Simulation summary

Formula & Case & Method & Remark & Result \\
\hline
Si0.5Ge0.5(100)-(2×1), with one H on each dimer atom, after replacing 4.9 H per nm² by Cl & 1.23 nm² cell & r2SCAN+rVV10 & one random arrangement of the alloy & pre-modification mean Bader charge of surface Si that becomes bonded to 1 added Cl 0.86 e; mean net atomic charge (Bader) after modification, surface Si with 1 added Cl neighbors 0.90 e; initial average length of the back bonds to germanium and silicon left intact by the modification, for surface silicon that binds 1 of the introduced chlorine atoms 2.398 Å; post-modification mean length of intact back-bonds to Ge and Si at surface Si sites with 1 added Cl 2.401 Å \\
initially bare rutile TiO2(110), after adsorbing 7.8 HBr per nm² & 1.15 nm² cell & r2SCAN+rVV10 & sensitive to the slab's thickness & pre-modification mean Bader charge of surface O that becomes bonded to 1 added H -1.04 e; mean net atomic charge (Bader) after modification, surface O with 1 added H neighbors -1.23 e; initial mean bond distance to back-bonded Ti neighbors, intact bonds, for surface O that takes up 1 added H 1.817 Å; final mean length of surviving O–Ti back bonds at surface O coordinated by 1 added H 1.970 Å \\
Si(100)-(2×1), with one OH and one H on each dimer, and every OH on the same side of the row, after replacing 3.4 OH per nm² by Cl & 1.18 nm² cell & r2SCAN+rVV10 & - & pre-modification mean Bader charge of surface Si that becomes bonded to 1 added Cl 0.78 e; mean net atomic charge (Bader) after modification, surface Si with 1 added Cl neighbors 0.67 e; avg. Si-Si back bond length, surface before modification, intact bonds, surface Si with 1 added Cl 2.378 Å; d$_{bb}$(Si–Si), mean over intact back bonds, after modification, surface Si bonded to 1 added Cl 2.375 Å \\
initially bare bixbyite Y2O3(111), after adsorbing 1.5 HCl per nm² & 1.94 nm² cell & r2SCAN+rVV10 & - & pre-modification mean Bader charge of surface Y that becomes bonded to 1 added Cl 2.18 e; mean net atomic charge (Bader) after modification, surface Y with 1 added Cl neighbors 2.22 e; initial mean bond distance to back-bonded O neighbors, intact bonds, for surface Y that takes up 1 added Cl 2.231 Å; final mean length of surviving Y–O back bonds at surface Y coordinated by 1 added Cl 2.266 Å \\
clean (100) surface of MgO following HCl adsorption to a coverage of 0.7 molecules/nm² & 1.41 nm² surface cell & r2SCAN+rVV10 & - & pre-modification mean Bader charge of surface Mg that becomes bonded to 1 added Cl 1.74 e; mean net atomic charge (Bader) after modification, surface Mg with 1 added Cl neighbors 1.75 e; initial mean bond distance to back-bonded O neighbors, intact bonds, for surface Mg that takes up 1 added Cl 2.094 Å; final mean length of surviving Mg–O back bonds at surface Mg coordinated by 1 added Cl 2.171 Å \\
alpha-cristobalite SiO$_{2}$(101) bearing 4.9 × 10¹⁴ F atoms/cm², after subsequent adsorption of 2.5 × 10¹⁴ HF molecules/cm² & 1.63 nm² surface cell & r2SCAN+rVV10 & a rebuilt layer, which a real surface needn't reach & mean q$_{Bader}$(Si) before modification, lifted surface Si bonded to 1 added F atoms 3.36 e; mean Bader charge of lifted surface Si bonded to 1 F from the added atoms, after modification 3.39 e; average length of the intact Si–O back bonds before surface modification (lifted surface Si bonded to 1 added F) 1.611 Å; average post-modification Si–O bond distance over the unbroken backbonds of lifted surface Si coordinated to 1 added F 1.604 Å \\
β-Si$_{3}$N$_{4}$(10$\bar{1}$0) after exchange of 2.3 N/nm² for Cl at a Cl:N ratio of 3:1, starting from the bare surface & 1.32 nm² surface cell & r2SCAN+rVV10 & a rebuilt layer, which a real surface needn't reach & pre-modification mean Bader charge of surface Si that becomes bonded to 1 added Cl 3.15 e; mean net atomic charge (Bader) after modification, surface Si with 1 added Cl neighbors 3.17 e; initial mean bond distance to back-bonded N neighbors, intact bonds, for surface Si that takes up 1 added Cl 1.727 Å; final mean length of surviving Si–N back bonds at surface Si coordinated by 1 added Cl 1.707 Å \\
initially bare Mo(110), after adsorbing 4.8 Br per nm² & 0.84 nm² cell & r2SCAN+rVV10 & - & pre-modification mean Bader charge of surface Mo that becomes bonded to 1 added Br -0.07 e; mean net atomic charge (Bader) after modification, surface Mo with 1 added Br neighbors 0.12 e; avg. Mo-Mo back bond length, surface before modification, intact bonds, surface Mo with 1 added Br 2.695 Å; d$_{bb}$(Mo–Mo), mean over intact back bonds, after modification, surface Mo bonded to 1 added Br 2.703 Å \\
Ir(111) + 15.7 S/nm² (adsorbed on the bare surface) & 0.76 nm² surface cell & r2SCAN+rVV10 & a rebuilt layer, which a real surface needn't reach & pre-modification mean Bader charge of surface Ir that becomes bonded to 1 added S 0.02 e; mean net atomic charge (Bader) after modification, surface Ir with 1 added S neighbors 0.05 e; avg. Ir-Ir back bond length, surface before modification, intact bonds, surface Ir with 1 added S 2.706 Å; d$_{bb}$(Ir–Ir), mean over intact back bonds, after modification, surface Ir bonded to 1 added S 2.722 Å \\
rearranged fluorinated m-HfO$_{2}$($\bar{1}$11) with surface F, after 1.5 O/nm² are each replaced by 2 F & 1.31 nm² surface cell & r2SCAN+rVV10 & a rebuilt layer, which a real surface needn't reach & pre-modification mean Bader charge of surface Hf that becomes bonded to 1 added F 2.77 e; mean net atomic charge (Bader) after modification, surface Hf with 1 added F neighbors 2.79 e; average length of intact back bonds to F and O before modification, for surface Hf that bonds to 1 added F 2.162 Å; mean back-bond length after the modification step for surface hafnium bearing 1 added F (intact bonds to fluorine and oxygen only) 2.163 Å \\
Rh(111) + 5.4 H/nm² (adsorbed on the bare surface) & 0.75 nm² surface cell & r2SCAN+rVV10 & its electronic state is in doubt; r2SCAN+rVV10's magnetism here may be an artefact & pre-modification mean Bader charge of surface Rh that becomes bonded to 1 added H -0.05 e; mean net atomic charge (Bader) after modification, surface Rh with 1 added H neighbors 0.02 e; avg. Rh-Rh back bond length, surface before modification, intact bonds, surface Rh with 1 added H 2.668 Å; d$_{bb}$(Rh–Rh), mean over intact back bonds, after modification, surface Rh bonded to 1 added H 2.673 Å \\
clean RuAl(110) surface after uptake of 8.0 N atoms/nm² & 1.00 nm² surface cell & r2SCAN+rVV10 & r2SCAN+rVV10's magnetism here may be an artefact; this coverage is unstable against its neighbours, or a lower structure was missed & pre-modification mean Bader charge of surface Ru that becomes bonded to 2 added N -1.83 e; mean net atomic charge (Bader) after modification, surface Ru with 2 added N neighbors -0.50 e; initial mean bond distance to back-bonded Al neighbors, intact bonds, for surface Ru that takes up 2 added N 2.577 Å; final mean length of surviving Ru–Al back bonds at surface Ru coordinated by 2 added N 2.666 Å \\